HSE06 run on Ba2AuIn3 in Cm finished: calculated bandgap = 0.00 eV
HSE12 run on monoclinic IrRhPt10 in C2/m, no. 12, (001)-plane biaxial strain: +4.5% finished: calculated bandgap = 0.00 eV
PBEsol run on Cu2AgAl3 in P4/mmm finished: calculated bandgap = 0.00 eV
HISS run on hexagonal Zr2N2Se in P63/mmc, no. 194, pressurized to 4 GPa finished: calculated bandgap = 1.56 eV
DD-r2SCANH run on monoclinic K2HfCl2Br4 in C2/m, no. 12 finished: calculated bandgap = 6.01 eV
r²SCAN run on orthorhombic PbGe2Si5 in Pmm2, no. 25 (remark: doubtful: the gap is so narrow that the bands may be crossed or inverted) finished: calculated bandgap = 0.07 eV
HSE06 run on tetragonal ordered LiIn0.5Al0.5Se2 in I-42m, no. 121 finished: calculated bandgap = 2.56 eV
MS1 run on trigonal Ca2SnS3 in P-3m1, no. 164 finished: calculated bandgap = 2.01 eV
HSE06 run on cubic VIrSi in F-43m, no. 216 finished: calculated bandgap = 1.18 eV
B3PW91 run on trigonal Al3NP2 in P3m1, no. 156, (0001) plane strained biaxially by -3%, remaining dimensions unchanged finished: calculated bandgap = 1.24 eV
DD-RSH-CAM run on tetragonal sodium aluminum iodide in I-4, no. 82, same cell size and shape as CuAlI4 finished: calculated bandgap = 5.78 eV
HSE12s run on ReSn4 in I4/mmm finished: calculated bandgap = 0.00 eV